First-principles data

unsaturated bond on a Ge atom bonded to three O atoms, close to the interface of GeO2 on Ge(001), 3.7 Å into the amorphous GeO2 from interface 2, total charge 0, reaction: Ge• + NH3 → Ge-NH2 + H | r2SCAN+rVV10 (remark: one path at one site in one model; the bonds that change differ from those named; an end point may not be fully relaxed; the end is hardly a minimum; the products have a lower arrangement; not checked against measurements) | energy change from the isolated neutral dangling bond and gaseous NH3 to the final state 0.91 eV
Si dangling bond (two O neighbors and one Si neighbor) near the interface between SiO2 and Si0.75Ge0.25(110) pseudomorphically strained to Si, 1.4 Å into the amorphous SiO2 from interface 1, total charge 0, reaction: Si• + NH3 → Si-NH2 + H | r²SCAN (remark: one path at one site in one model; the released atom ends up bonded, not free; an end point may not be fully relaxed; the path dips below its end; not checked against measurements) | energy change from the isolated neutral dangling bond and gaseous NH3 to the final state -0.28 eV
a Si dangling bond (backed by two O and one Si) near the interface of SiO2 on Si(111), 1.4 Å into the amorphous SiO2 from interface 1, total charge 0, reaction: Si• + NH3 → Si-NH2 + H | RPBE (remark: one path at one site in one model; the released atom ends up bonded, not free; an end point may not be fully relaxed; the path dips below its end; not checked against measurements) | energy change from the isolated neutral dangling bond and gaseous NH3 to the final state -0.03 eV
a Si dangling bond (backed by three C) near the interface of SiO2 on the polar faces of 4H-SiC, 0.8 Å into the 4H-SiC from interface 1, the Si face, (0001), of 4H-SiC against SiO2, total charge 0, reaction: Si• + NH3 → Si-NH2 + H | RPBE (remark: one path at one site in one model; an end point may not be fully relaxed; not checked against measurements) | energy change from the isolated neutral dangling bond and gaseous NH3 to the final state 2.84 eV
Si dangling bond with two Ge back bonds and one O back bond near the interface between a HfO2/SiO2 stack and Si0.75Ge0.25(001) strained to the Si lattice constant, 0.4 Å into the Si0.75Ge0.25 from interface 4, the lower (001) face of Si0.75Ge0.25 against SiO2, total charge 0, reaction: Si• + NH3 → Si-NH2 + H | HISS (remark: one path at one site in one model; the bonds that change differ from those named; the end was held apart, and is no minimum; the released atom ends up bonded, not free; not checked against measurements) | energy change from the isolated neutral dangling bond and gaseous NH3 to the final state 0.26 eV